DFT results

With r2SCAN meta-GGA, we obtain for an O atom (bonded to 1 In and 2 Ga; 2.38 Å from the defect) at interstitial H (charge -1; as H on metal; nearest metals Zn at 1.7 Å, Ga at 1.7 Å, Ga at 3.1 Å, In at 3.4 Å and In at 3.4 Å) in InGaZnO4 with an amorphous structure (remark: not checked against measurements; a learned potential made the glass; usually not the lowest form at this charge; includes a lasting rearrangement of the glass; without the cell's charged background, about 0.2 eV higher per unit of positive charge; with the core hole its sign may differ) an initial-state oxygen 1s core-electron binding energy minus its mean value in the film without defects of -0.07 eV and an initial-state contribution to the O 1s binding energy shift, referenced to the same atom with no defect present of -0.63 eV.

With HSE06-D3(BJ)//r2SCAN+rVV10, we obtain for pentakis(dimethylamido)tantalum adsorbed on a full inhibitor layer of bis(dimethylamino)dimethylsilane (bound by SiMe2(NMe2)2 + H* → SiC4H12N* + C2H7N; 0.7 per nm²) on methylated a-SiO2 (SiOCH model) with 2.8 Si-CH3 and 1.4 OH per nm² (1.45 nm² cell) (remark: not checked against measurements; one patch of a glass that a learned potential made; the slab may have a lower form) an adsorption energy for molecular (undissociated) adsorption, negative if favorable of -0.84 eV.